Computed values

* C$_{2}$Ti$_{3}$Zn MAX phase, V$_{\mathrm{Zn}}^{×}$, cell size N$_{atoms}$ = 48: HSE06 density of states within about 0.4 eV of the Fermi level 0.325 states/eV per atom
* tetragonal Ge$_{3}$MgRh$_{4}$Sr$_{2}$ [P-4m2]: r²SCAN density of states within about 0.4 eV of the Fermi level 0.408 states/eV per atom
* orthorhombic MgO$_{3}$V [Cmcm], Ga$_{\mathrm{Mg}}$, 1 out of 6: r2SCAN+D3(BJ)-ATM net spin moment of the cell 7 μB, largest spin moment on one atom 1.412 μB
* (010) orthorhombic HgMgS$_{2}$ surface [Pna2$_{1}$], 4.1 Å thick layer: HSE06 surface energy 0.30 J/m2
* ReW2Ni12 [I4/m]: r²SCAN density of states within about 0.4 eV of the Fermi level 0.937 states/eV per atom, energy of mixing from ReNi4 and WNi4 in the I4/m structure -2.287 meV/atom
* rhombohedral Ba$_{3}$Mg$_{8}$Sr [R3m], V$_{\mathrm{Sr}}^{×}$, cell size N$_{atoms}$ = 48: PBEsol density of states within about 0.4 eV of the Fermi level 0.887 states/eV per atom
* B$_{2}$O$_{9}$S$_{2}$, V$_{\mathrm{O}}^{×}$ (site 5 of 5) in a sheet, cell size N$_{atoms}$ = 52: vdW-DF3-opt2 (remark: doubtful) ionization potential 8.89 eV
* monoclinic GeMgNb$_{2}$O$_{8}$ [Cm]: PBEsol lattice constant a 12.51 Å, lattice constant b 3.813 Å, lattice constant c 6.584 Å
* trigonal Al$_{3}$Ga$_{4}$InSe$_{8}$ [P3m1]: PBEsol+D3(BJ) theoretical widest gap near the Fermi level 1.130 eV, theoretical gap between filled and empty levels 1.130 eV
* (010) orthorhombic Ba$_{4}$S$_{2}$Sb surface [Cmcm], 14.6 Å thick layer: PBEsol surface energy 0.49 J/m2
* orthorhombic CoMoRhTa [Fmmm]: PBEsol volume 14.0 Å³/atom
* trigonal Be$_{2}$SSe$_{5}$Zn$_{4}$ [P3m1], V$_{\mathrm{S}}^{×}$, 48-atom supercell, elemental reference states: PET-MAD-S 1.6 (machine-learned potential) formation energy 4.45 eV
* (001) orthorhombic GeNiV surface [Pnma], 3.5 Å thick layer: PBEsol surface energy 2.05 J/m2
* rhombohedral Al$_{3}$BGa$_{2}$N$_{6}$ [R3], V$_{\mathrm{Al}}^{×}$, 48-atom supercell, elemental reference states: optB88-vdW (remark: doubtful: it includes the strain energy of another functional's geometry) formation energy 8.95 eV
* orthorhombic Bi$_{2}$S$_{2}$Te [Fmmm]: HSE06 density of states within about 0.4 eV of the Fermi level 0.407 states/eV per atom
* orthorhombic Mg$_{3}$MoN$_{3}$ [Cmcm]: PBEsol lowest optical phonon at the zone centre (negative if imaginary) 124.0 cm⁻¹
* AlPTe2Se2 [P1]: PBEsol volume 28.3 Å³/atom
* (001) tetragonal GeMnSc surface [P4/nmm], 13.4 Å thick layer: HSE06 magnetic moment 1.26 μB/atom
* monoclinic MnO$_{4}$Pd [P2$_{1}$/c], V$_{\mathrm{Pd}}^{×}$, cell size N$_{atoms}$ = 36: r²SCAN mean outward shift of the defect site's first shell of neighbours 0.105 Å, largest shift of a host atom 0.203 Å
* LiNbO3-type MgO$_{3}$Ti: r2SCAN+D3(BJ) electron effective mass 1.89 m_e
* rhombohedral Cd$_{3}$Mg$_{2}$STe$_{4}$ [R3m]: rSCAN theoretical band gap 1.39 eV
* (11-20) trigonal AgAl$_{3}$Cu$_{4}$ surface [P3m1], 6.8 Å thick layer: HSE06 theoretical band gap 0.00 eV
* Ga6PAs5 [C2]: HSE06 shortest distance between two atoms 2.384 Å
* orthorhombic Al$_{6}$Mn [Cmcm], As$_{\mathrm{Mn}}$, 1 out of 4: optB88-vdW (remark: doubtful: it includes the strain energy of another functional's geometry) substitution energy 2.57 eV
* tetragonal FH$_{2}$MgRb [P4/mmm], V$_{\mathrm{Mg}}^{×}$, cell size N$_{atoms}$ = 40: r²SCAN theoretical widest gap near the Fermi level 3.675 eV, theoretical gap between filled and empty levels 0.000 eV
* hexagonal Pt$_{2}$Si$_{3}$ [P6$_{3}$/mmc], As$_{\mathrm{Si}}$ (6-fold site), 1 out of 24: PBEsol substitution energy 0.61 eV
* LaCu2GeSi [I4mm], neutral Cu-on-Si antisite, 25-atom cell, from the pure elements: vdW-DF3-opt2 (remark: doubtful: it includes the strain energy of another functional's geometry) formation energy 1.28 eV
* (010) monoclinic BiTe$_{4}$Tl$_{5}$ surface [C2/m], 9.0 Å thick layer: HISS (remark: doubtful: it includes the strain energy of another functional's geometry) surface energy 0.21 J/m2
* Ca$_{3}$Sr$_{4}$, slab model of the (110) surface, slab thickness ca. 10 Å, Miller indices {110} referred to the underlying cubic lattice: PBEsol lattice constant a 6.466 Å, lattice constant b 31.09 Å, mean distance to the nearest neighbour 3.759 Å, height between the outermost atoms 6.371 Å
* Mg3AgIn [Pm-3m], neutral Mg vacancy (14-fold site), 30-atom cell, from the pure elements: PET-OMAD-S (machine-learned potential) formation energy 0.15 eV
* sulphotsumoite (Bi$_{3}$STe$_{2}$), Br$_{\mathrm{S}}$, 1 out of 6: rVV10 substitution energy -0.40 eV
* Mn$_{3}$Rh, slab model of the (111) surface, thickness ~8 Å, Ir replacing the outermost Mn atoms: HSE06 work function 5.18 eV